First-principles data

When Hf2TaNbC4 (space group I4/mmm, No. 139) is calculated with PBEsol+DMFT, the largest lasting moment of a d shell in the paramagnet is 0.076 μB and the largest instantaneous moment of a d shell is 1.653 μB. We ran PBEsol+DMFT on Pd substituting for Hf in AlB2-type HfB2 (space group P6/mmm) (1 in 8) and found that its largest lasting moment of a d shell in the paramagnet is 0.025 μB and its largest instantaneous moment of a d shell is 0.901 μB. When a (100) slab of NbFe4B2 (about 8 Å thick (on the ordered crystal's own axes)) is calculated with PBEsol+DMFT, the largest lasting moment of a d shell in the paramagnet is 1.955 μB and the largest instantaneous moment of a d shell is 2.426 μB. When the (1 0 0) face of RuFeSi (space group Cmcm, No. 63) (3.8 Å film) is calculated with PBEsol+DMFT, the largest lasting moment of a d shell in the paramagnet is 1.475 μB, the largest instantaneous moment of a d shell is 2.235 μB and the mass enhancement of the quasiparticles is 2.620. When LaNiAu2 (space group Cmcm, No. 63) is calculated with PBEsol+DMFT, the largest lasting moment of a d shell in the paramagnet is 0.146 μB, the largest instantaneous moment of a d shell is 0.986 μB and the mass enhancement of the quasiparticles is 1.311. When RuIr2Co2 (space group R-3m, No. 166) is calculated with PBEsol+DMFT, the largest lasting moment of a d shell in the paramagnet is 0.642 μB, the largest instantaneous moment of a d shell is 1.617 μB and the mass enhancement of the quasiparticles is 1.686. When Hf4Co7Ge6 (space group Im-3m, No. 229) is calculated with PBEsol+DMFT, the largest lasting moment of a d shell in the paramagnet is 0.156 μB and the largest instantaneous moment of a d shell is 1.421 μB. We ran PBEsol+DMFT on the (0 1 0) face of Ti3Nb (space group Amm2, No. 38) (7.9 Å film) and found that its largest lasting moment of a d shell in the paramagnet is 0.333 μB, its largest instantaneous moment of a d shell is 1.861 μB and its mass enhancement of the quasiparticles is 1.253. We ran PBEsol+DMFT on Cu2BiO4 (space group I4_1/a, No. 88) and found that its largest lasting moment of a d shell in the paramagnet is 0.321 μB, its largest instantaneous moment of a d shell is 0.865 μB and its mass enhancement of the quasiparticles is 1.969. We ran PBEsol+DMFT on ZrVPt6 (space group P4/mmm, No. 123) and found that its largest lasting moment of a d shell in the paramagnet is 1.553 μB and its largest instantaneous moment of a d shell is 2.289 μB. When Mg6CrMnO8 (space group P4/mmm, No. 123) is calculated with PBEsol+DMFT, the largest lasting moment of a d shell in the paramagnet is 4.816 μB and the largest instantaneous moment of a d shell is 4.834 μB. When Ti_Sc in Sc2Mn2CSi2 (space group I4/mmm, No. 139) (1 in 10) is calculated with PBEsol+DMFT, the largest lasting moment of a d shell in the paramagnet is 0.712 μB and the largest instantaneous moment of a d shell is 2.003 μB. When TiCrAl6 (space group P4/mmm, No. 123) is calculated with PBEsol+DMFT, the largest lasting moment of a d shell in the paramagnet is 1.636 μB, the largest instantaneous moment of a d shell is 2.474 μB and the mass enhancement of the quasiparticles is 3.656. When MnNi3 (space group R-3m, No. 166) is calculated with PBEsol+DMFT, the largest lasting moment of a d shell in the paramagnet is 3.333 μB and the largest instantaneous moment of a d shell is 3.542 μB. When VSnS4 (space group P2/c) is calculated with PBEsol+DMFT, the largest lasting moment of a d shell in the paramagnet is 0.834 μB, the largest instantaneous moment of a d shell is 1.903 μB and the mass enhancement of the quasiparticles is 1.747. We ran PBEsol+DMFT on the (1 1 0) face of FeCr2Se4 (space group C2/m, No. 12) (10.2 Å film) and found that its largest lasting moment of a d shell in the paramagnet is 3.427 μB and its largest instantaneous moment of a d shell is 3.664 μB. When TiSi2NbC4 (space group P3m1) is calculated with PBEsol+DMFT, the largest lasting moment of a d shell in the paramagnet is 0.106 μB and the largest instantaneous moment of a d shell is 1.627 μB. When Pt substituting for Rh in Mg2RhBiO6 (space group R3) (1 in 4) is calculated with PBEsol+DMFT, the largest lasting moment of a d shell in the paramagnet is 0.074 μB and the largest instantaneous moment of a d shell is 1.181 μB. When Pb_Mn in B2 MnPd (1 in 16) is calculated with PBEsol+DMFT, the largest lasting moment of a d shell in the paramagnet is 3.939 μB and the largest instantaneous moment of a d shell is 4.021 μB. We ran PBEsol+DMFT on MnCr2TiSe6 (space group R3) and found that its largest lasting moment of a d shell in the paramagnet is 4.608 μB and its largest instantaneous moment of a d shell is 4.654 μB. We ran PBEsol+DMFT on a neutral Cu vacancy in CoCu2Al4 (space group R-3m) (28-atom cell) and found that its largest lasting moment of a d shell in the paramagnet is 0.384 μB and its largest instantaneous moment of a d shell is 1.411 μB. When the (010) surface of TiCoNi2Al2 (space group Cmmm) (18.6 Å film) is calculated with PBEsol+DMFT, the largest lasting moment of a d shell in the paramagnet is 0.187 μB, the largest instantaneous moment of a d shell is 1.601 μB and the mass enhancement of the quasiparticles is 1.257. We ran PBEsol+DMFT on the (1 0 0) face of BaMnCoP2 (space group I-4m2, No. 119) (7.6 Å film) and found that its largest lasting moment of a d shell in the paramagnet is 3.281 μB and its largest instantaneous moment of a d shell is 3.474 μB. When Au substituting for Co in HfFeCo4 (space group F-43m) (1 in 16) is calculated with PBEsol+DMFT, the largest lasting moment of a d shell in the paramagnet is 2.614 μB and the largest instantaneous moment of a d shell is 2.797 μB. When La_Ru^× in double perovskite LiLa2RuO6 (40-atom cell) is calculated with PBEsol+DMFT (remark: not the ground state), the largest lasting moment of a d shell in the paramagnet is 2.056 μB and the largest instantaneous moment of a d shell is 2.456 μB. We ran PBEsol+DMFT on Ge substituting for As (4-fold site) in La2MnIr4As3 (space group P-4m2) (1 in 9) (remark: not the ground state) and found that its largest lasting moment of a d shell in the paramagnet is 3.489 μB and its largest instantaneous moment of a d shell is 3.665 μB. We ran PBEsol+DMFT on Zn_Cd in Cd2MnSbO6 (space group C2/m, No. 12) (1 in 8) (remark: not the ground state) and found that its largest lasting moment of a d shell in the paramagnet is 3.910 μB and its largest instantaneous moment of a d shell is 3.987 μB. We ran PBEsol+DMFT on v_Ir^× in IrCo5Al2 (space group Amm2, No. 38) (32-atom cell) and found that its largest lasting moment of a d shell in the paramagnet is 0.979 μB and its largest instantaneous moment of a d shell is 1.654 μB. We ran PBEsol+DMFT on Sb_Fe in linzhiite (FeSi2) (1 in 8) and found that its largest lasting moment of a d shell in the paramagnet is 0.489 μB and its largest instantaneous moment of a d shell is 1.662 μB. When the (0 0 1) face of ScNiAl2 (space group Cmcm, No. 63) (6.6 Å film) is calculated with PBEsol+DMFT, the largest lasting moment of a d shell in the paramagnet is 0.043 μB, the largest instantaneous moment of a d shell is 0.993 μB and the mass enhancement of the quasiparticles is 1.053. We ran PBEsol+DMFT on the (1 0 0) face of BaFeRhP2 (space group I-4m2, No. 119) (7.7 Å film) and found that its largest lasting moment of a d shell in the paramagnet is 1.828 μB and its largest instantaneous moment of a d shell is 2.252 μB. We ran PBEsol+DMFT on Al_Ni in LaNiSb2 (space group P4/nmm, No. 129) (25% Al) and found that its largest lasting moment of a d shell in the paramagnet is 0.066 μB and its largest instantaneous moment of a d shell is 0.949 μB.